First-principles data

Calculations on the Zn-decorated Σ7(321)/[-111] STGB in fcc-Rh (occupying Rh lattice sites, 1.23 solutes per nm²) with r²SCAN yield a min. Zn-Rh interatomic distance, d_min of 2.47 Å, a q_Bader(Zn solute) of 0.43 e and a dilation normal to the GB plane relative to the clean GB of -0.02 Å.